the aqueous equilibrium [TaF3(OH)2(H2O)] + HF ⇌ [TaF4(OH)(H2O)] + H2O
functional: DLPNO-CCSD(T)/CBS//B3LYP-D4 plus ωB97M-V/SMD solvation with no outer waters
remark: not checked against measurements, and ωB97M-V/SMD's mean absolute error on binding constants is 8.1 log units
logarithmic equilibrium constant log K at 25 °C: 8.4

reaction [SiO(OH)3]⁻ + H4SiO4 ⇌ [Si(H2SiO4)(OH)3]⁻ + H2O in aqueous solution, ligand, in any protonation state: silicate
functional: PBE0-D3(BJ)/SMD//B3LYP-D4 with no outer waters
remark: not checked against measurements, and ωB97M-V/SMD's mean absolute error on binding constants is 8.1 log units
logarithmic equilibrium constant log K at 25 °C: 3.5

conversion of [SiF4(OH)2]²⁻ and HF to [SiF5(OH)]²⁻ and H2O in the aqueous phase
functional: PBE0-D3(BJ)/SMD//B3LYP-D4 with no outer waters
remark: not checked against measurements, and ωB97M-V/SMD's mean absolute error on binding constants is 8.1 log units
logarithmic equilibrium constant log K at 25 °C: 11.7

aqueous equilibrium [WO3(OH)]⁻ + C6H6O2 ⇌ [WO2(C6H4O2)(OH)(H2O)]⁻, ligand, in any protonation state: catecholate
functional: ωB97M-V/SMD//B3LYP-D4 with no outer waters
remark: not checked against measurements, and ωB97M-V/SMD's mean absolute error on binding constants is 8.1 log units
logarithmic equilibrium constant log K at 25 °C: 4.0
standard Gibbs free energy change for the reaction at 25 °C: -22.8 kJ/mol